DFT results

trigonal Ga4In2P3As3 (P3m1) | DFT (PBE) | formation energy -0.27 eV per atom
tetragonal barium zirconium titanium oxide (Ba2ZrTiO6) (P4/mmm) | SevenNet-0+D3(BJ) (machine-learned potential) | formation energy -3.28 eV per atom